DFT results

theta-Al2O3, V_O-Hf_Al complex, charge 0, spin 1/2, on the Al site with 6 O at a mean 1.93 Å and the O site with 3 Al at a mean 1.79 Å, about Cs symmetry, nucleus: Al with 6 O at 1.86 to 2.02 Å, 3.21 Å from the atom with the most spin, mean of 2 alike
functional: PBEsol on HSE06 geometries
remark: the isotropic part lacks core polarization
isotropic ²⁷Al HFCC: 13.0 MHz
²⁷Al anisotropic hyperfine constant b (A∥ = a + 2b): 0.69 MHz

GaN (P63mc), cleavage through a sheet of B on Ga sites in the (10-10) plane, wurtzite structure, 1.51 B per nm² or 1 per 4 primitive cells of the plane, neutral cell, cut between atomic planes 1.84 Å apart, with Ga and N outermost on both sides
functional: r2SCAN meta-GGA
remark: on a k-mesh that may miss the band edges
theoretical band-gap energy at an unrelaxed cleavage opening of 0.25 Å: 2.14 eV
theoretical band-gap energy at an unrelaxed cleavage opening of 0.45 Å: 1.97 eV
theoretical band-gap energy at an unrelaxed cleavage opening of 0.65 Å: 1.76 eV
theoretical band-gap energy at an unrelaxed cleavage opening of 0.9 Å: 1.49 eV
theoretical band-gap energy at an unrelaxed cleavage opening of 1.4 Å: 1.06 eV
theoretical band-gap energy at an unrelaxed cleavage opening of 2.2 Å: 0.76 eV